elementary step Ru(CO)5* + O* → Ru(CO)4* + CO2* on Ru(0001) | harmonic transition-state theory on r2SCAN+rVV10//rev-vdW-DF2 (remark: the same calculation in rev-vdW-DF2 missed its lab check on barriers; only an estimate, as no saddle converged; a reactant or product has no intact minimum) | log10 of the backward rate constant in s⁻¹ (300 °C, per site at unit coverages): 0.2
elementary step O2* → 2 O* on the Si termination of tetragonal MoSi2(112) at a precoverage of 7.3 O nm⁻², 1.24 nm² surface supercell | harmonic transition-state theory on rev-vdW-DF2 (remark: this method missed its lab check on clean surfaces' barriers; the surface itself rearranges; the layer rearranges into a lower form than its reference; the layer has a lower arrangement that the search missed; counts from the reactant's rearranged layer; the top may be too high, as its layer is in a higher form than the reactant's; may include a further rebuilding of the surface) | log10 of the backward rate constant in s⁻¹ (300 °C, per site at unit coverages): -40.9
surface reaction *BF → *B + *F on the Mo(321) surface already carrying 23.4 boron atoms per nm², 1.11 nm² surface supercell | harmonic transition-state theory on r2SCAN+rVV10//rev-vdW-DF2 (remark: the same calculation in rev-vdW-DF2 missed its lab check on clean surfaces' barriers; the surface itself rearranges; the layer rearranges into a lower form than its reference; the layer has a lower arrangement that the search missed) | log10 of the backward rate constant in s⁻¹ (300 °C, per site at unit coverages): 7.7
SiH3Cl* → SiH2Cl* + H* on Si-terminated C54-TiSi2(111) with 17.6 Ti/nm² preadsorbed, 1.36 nm² surface supercell | harmonic transition-state theory on optB88-vdW//rev-vdW-DF2 (remark: the same calculation in rev-vdW-DF2 missed its lab check on clean surfaces' barriers; the program warned about an electronic state; an adsorbed state may be short-lived; the path may rise further; only an estimate, as no saddle converged; may be too fast, as any rise to the separated fragments isn't counted; a reactant or product has no intact minimum; further bonds break past the saddle) | log10 of the backward rate constant in s⁻¹ (300 °C, per site at unit coverages): -12.6
surface reaction CNH(ads) → NH(ads) + C(ads) on carbon-covered Rh(111) (4.0 C atoms/nm²), 1.01 nm² surface supercell | harmonic transition-state theory on RPBE//rev-vdW-DF2 (remark: the layer rearranges into a higher form than its reference, and a lower one may exist; the barrier may be too high, as the path starts above the reactants' lowest state) | log10 of the backward rate constant in s⁻¹ (300 °C, per site at unit coverages): -0.6
surface reaction CHOH(ads) → HCO(ads) + H(ads) on the Mo/N-terminated (001) plane of β-Mo2N | harmonic transition-state theory on rev-vdW-DF2 (remark: this method missed its lab check on barriers) | log10 of the backward rate constant in s⁻¹ (300 °C, per site at unit coverages): -2.2
reaction CuI* + Al* → AlI* + Cu* on Al-terminated θ-CuAl2(001) | harmonic transition-state theory on RPBE//rev-vdW-DF2 (remark: the surface itself rearranges; the saddle is only one stage's, and another may be higher; DFT didn't follow the whole path) | log10 of the backward rate constant in s⁻¹ (300 °C, per site at unit coverages): 13.1